DFT results

r2SCAN predicts that Ti4Nb3MoFe4 (P2/m) has a mean distance from Mo to its 6 nearest neighbours of 2.527 Å and a mean distance from Nb to its 6 nearest neighbours of 2.549 Å. r2SCAN predicts that Zr4VMo5Ir2 (Amm2, orthorhombic) has a mean distance from Mo to its 6 nearest neighbours of 2.647 Å. r2SCAN predicts that Ti3Mo2C5 (C2/m) has a mean distance from Mo to its 6 nearest neighbours of 2.174 Å. r2SCAN predicts that ordered Mo0.375W0.625N (C2/m, monoclinic) has a mean distance from Mo to its 6 nearest neighbours of 2.175 Å and a mean distance from W to its 6 nearest neighbours of 2.187 Å. r2SCAN predicts that NbMo3As6 (Cm, monoclinic) has a mean distance from Mo to its 6 nearest neighbours of 2.566 Å and a mean distance from Nb to its 6 nearest neighbours of 2.622 Å. r2SCAN gives NbMoAs2 (Pc) a mean distance from Mo to its 6 nearest neighbours of 2.587 Å. r2SCAN gives MoPb3O8 (Immm, orthorhombic) a mean distance from Mo to its 6 nearest neighbours of 1.954 Å. r2SCAN+rVV10 gives Mo2PtSe6 (C2/m, monoclinic) a mean distance from Mo to its 6 nearest neighbours of 2.575 Å. r2SCAN+rVV10 predicts that Mo3WO8F8 (Imm2) has a mean distance from Mo to its 6 nearest neighbours of 1.927 Å. r2SCAN+D3(BJ) gives Ta2Mo2S3Se5 (Cm, monoclinic) a mean distance from Mo to its 6 nearest neighbours of 2.509 Å. r2SCAN+rVV10 gives MoW3O8F8 (Imm2, orthorhombic) a mean distance from Mo to its 6 nearest neighbours of 1.912 Å.